First-principles data

K₂MnCl₆ (Fm-3m, #225); r²SCAN+U; calculated density: 2.51 g cm⁻³; decomposition energy ΔE_d (compound minus competing phases): -48 meV per atom [experiment: density = 2.56 g/cm³ (K2PtCl6 type, powder, X-ray density)]
BeB₂C₂ (Pbcm, #57); DFT-r2SCAN; calculated density: 2.32 g cm⁻³; E_coh per atom: 6.40 eV per atom; DOS at the Fermi level: 0.02 per eV per atom
Hf2NiCu (Pm), no spin; DFT-PBE; calculated density: 11.83 g cm⁻³; E_coh per atom: 5.58 eV per atom; DOS at the Fermi level: 0.94 per eV per atom
Fe3Co4Al (P4/mmm); DFT-r2SCAN; calculated density: 7.81 g cm⁻³; decomposition energy ΔE_d (compound minus competing phases): -2 meV per atom; E_coh per atom: 4.87 eV per atom; DOS at the Fermi level: 0.18 per eV per atom
CsBiF₄ (P-3m1, #164); r²SCAN+rVV10; calculated density: 5.95 g cm⁻³; decomposition energy ΔE_d (compound minus competing phases): 58 meV per atom; E_coh per atom: 3.91 eV per atom
Ca(BH₄)₂ (C2, #5); DFT-r2SCAN; calculated density: 1.16 g cm⁻³; E_coh per atom: 3.39 eV per atom [experiment: Ca(BH4)2 (phase not stated): density = 1.069 g/cm³]
Ba3SiO (Pm-3m); r²SCAN+rVV10; calculated density: 4.98 g cm⁻³; decomposition energy ΔE_d (compound minus competing phases): 35 meV per atom; E_coh per atom: 4.28 eV per atom; DOS at the Fermi level: 0.02 per eV per atom
hexagonal antiperovskite Ba3SbN (P63/mmc); DFT-PBE; calculated density: 5.40 g cm⁻³; decomposition energy ΔE_d (compound minus competing phases): -108 meV per atom; E_coh per atom: 3.59 eV per atom